Simulation summary

| formula | symmetry | method | net spin moment [μB/atom] |
|---|---|---|---|
| LaAuAl | Pnma | r2SCAN meta-GGA | 0.00 |
| AgIn<sub>3</sub>P<sub>2</sub>Se<sub>2</sub> | P-4m2 | r2SCAN+rVV10 | 0.00 |
| PdGeS | Pca21 | r2SCAN meta-GGA | 0.00 |
| Mn3Pd7 | C2/m | r2SCAN meta-GGA | 0.00 |